Simulation summary

Crystal	Case	Theory	Remark	Zn 1s XPS binding energy shift (initial-state approximation) referenced to the mean of all Zn sites in the defect-free film [eV]	Zn 1s BE shift (initial state only, same atom, defective minus pristine) [eV]
a-InGaZnO4	Zn atom (bonded to 4 O; 2.94 Å from the defect) at an O vacancy holding one H (charge +1; as H on metal; the missing O was bonded to 1 In, 1 Ga and 1 Zn; nearest metals Ga at 2.0 Å, Zn at 2.0 Å, In at 2.5 Å, Zn at 3.2 Å and In at 3.4 Å)	r²SCAN	not checked against measurements; a learned potential made the glass; without the cell's charged background, about 0.2 eV higher per unit of positive charge; with the core hole its sign may differ	0.00	0.04
amorphous indium-zinc oxide (1:3 In:Zn)	Zn atom (bonded to 4 O; to 5 O without the defect; 3.48 Å from the defect) at interstitial H (charge +1; as a hydroxyl; nearest metals Zn at 2.3 Å, In at 2.7 Å, Zn at 2.7 Å, Zn at 2.8 Å and In at 2.8 Å)	r²SCAN	not checked against measurements; a learned potential made the glass; without the cell's charged background, about 0.2 eV higher per unit of positive charge; with the core hole its sign may differ	-0.11	0.38